Computed values

rhombohedral indium gallium zinc oxide [R3m] by B1WC -> calculated widest gap near the Fermi level 2.720 eV, calculated gap between filled and empty levels 2.720 eV [measured: InGaZnO4 (R-3m): band gap 3.5 eV (single crystal)]
monoclinic Ba2Ta2O7 (barium tantalum oxide) [C2/m], (110) facet, slab thickness = 6.2 Å by HSE06 -> surface energy 0.44 J/m2
cubic intermetallic V3Cu [Pm-3n], chromium replacing vanadium, 1/24 substitution by PBEsol (remark: doubtful) -> net spin moment of the cell 2.68 μB
orthorhombic intermetallic PdInPb [Ima2] by LDA -> formation energy -0.33 eV/atom
orthorhombic TaWSi (tantalum tungsten silicide) [Ima2], (010) facet, slab thickness = 12.0 Å by PBEsol -> work function 4.02 eV
orthorhombic GaAl4AsSb4 [Imm2], (010) facet, slab thickness = 10.7 Å by r2SCAN+rVV10 -> ionization potential 5.07 eV
hexagonal yttrium selenide fluoride [P63/mmc], (10-10) facet, slab thickness = 7.0 Å by HISS+SOC -> calculated band gap 3.78 eV
monoclinic K2Cu2GeS4 [P2/c], cesium replacing potassium (site 2 of 2), 1/8 substitution by HSE06 (remark: doubtful: it includes the strain energy of another functional's geometry) -> substitution energy 0.13 eV
monoclinic Sn2Si3C2Ge3 [C2], gallium replacing tin, 1/6 substitution by PBEsol -> density of states within about 0.4 eV of the Fermi level 0.223 states/eV per atom
intermetallic Ti3W2Zn, (110) slab, thickness ~9 Å, V replacing the outermost Ti atoms by BLYP -> magnetic moment 0.07 μB/atom
Ca2La2Ag8Si7Ge [I4/mmm], close pair by r²SCAN -> shortest distance between the two Ge atoms 2.434 Å
r-TiAl2, niobium replacing aluminum (next to 8 Al and 4 Ti), 1/16 substitution by HSE06 (remark: doubtful: it includes the strain energy of another functional's geometry) -> substitution energy 0.65 eV
Mg2NiCoSb2 [Ibam] by MACE-MPA-0 (machine-learned potential) -> bulk modulus 66 GPa
monoclinic Y2Pt6Si (yttrium platinum silicide) [C2/m], (001) facet, slab thickness = 11.7 Å by HSE06 -> work function 4.64 eV
CaPb2Br6 (calcium lead bromide), neutral bromine vacancy defect (next to 1 Ca and 2 Pb) in a sheet, 27-site supercell by HISS (remark: doubtful) -> electron affinity 4.27 eV
orthorhombic Hg3Zn2Te5 (mercury zinc telluride) [F222], arsenic replacing tellurium (site 2 of 3), 1/15 substitution by LDA -> calculated gap between filled and empty levels 0.000 eV
tetragonal Hf4SnGe (hafnium tin germanide) [P4/mcc], (101) facet, slab thickness = 8.4 Å by PBEsol -> work function 3.69 eV
wolframite indium orthoniobate, (010) facet, slab thickness = 11.6 Å by HSE06 -> surface energy 0.74 J/m2
tetragonal intermetallic CsRbMg2Bi2 [P4mm], gold replacing magnesium, 1/8 substitution by r²SCAN -> lattice constant c 9.091 Å, mean distance from the doped site to its 4 nearest neighbours 2.901 Å, change in volume per atom 0.185 %
rhombohedral TaSi7C8 [R3m], nitrogen replacing carbon (site 7 of 8), 12.5% N doping by r²SCAN (remark: doubtful: the result may have an error that comes from the set-up or the analysis) -> mean distance from the doped site to its 4 nearest neighbours 2.112 Å
cubic Rb2AcOsO6 (rubidium actinium osmium oxide) [Fm-3m], barium replacing rubidium, 1/8 substitution by r2SCAN+SOC -> density of states within about 0.4 eV of the Fermi level 0.459 states/eV per atom
tetragonal Ni6Zn2N (nickel zinc nitride) [P4/mmm], mercury replacing zinc, 1/8 substitution by PBEsol -> substitution energy 1.02 eV
orthorhombic SnPb3Se2Te2 [Fmm2] by SCAN+rVV10 -> volume 31.6 Å³/atom
hexagonal intermetallic Ti3Ir2NiAl3 [P-62m], neutral aluminum on the titanium site, 27-atom supercell, referenced to the pure elements by HSE06 (remark: doubtful: it includes the strain energy of another functional's geometry) -> formation energy 0.65 eV
Sc4Cu4PO7 [P-3m1], far pair by HSE06 (remark: doubtful: the run may have ended in a false, metastable or unconverged electronic or spin state) -> calculated widest gap near the Fermi level 2.098 eV, calculated gap between filled and empty levels 0.000 eV, net spin moment of the cell 0.500 μB, largest spin moment on one atom 0.089 μB
hexagonal Ca3AuIn3Si2 (calcium gold indium silicide) [P-62m] by PBEsol -> formation energy -0.55 eV/atom
hexagonal Ta3V2CN4 [P-6m2], neutral carbon vacancy defect, 40-site supercell by r2SCAN+SOC -> density of states within about 0.4 eV of the Fermi level 0.342 states/eV per atom
cubic ZnRu7Si8 (zinc ruthenium silicide) [Fd-3m], large pair separation by PET-OMat-S (machine-learned potential) -> interaction energy of the pair (negative for attraction) -0.043 eV
Y2LuScO6 [P-6m2], neutral Y vacancy, 30-atom cell, from the pure elements by MACE-MPA-0+D3(BJ) (machine-learned potential) -> formation energy 11.74 eV
K2SiH6 [P-3m1], (11-20) surface, 5.3 Å film by HISS -> electron affinity 1.72 eV
NaIn2GaF6 [Fm-3m], Pb substituting for Ga, 1 in 4 by r²SCAN -> substitution energy 2.63 eV
Ga4BP4Sb, (11-20) slab, thickness: approx. 8 Å, indexing: ordered cell by WC -> electron affinity 4.29 eV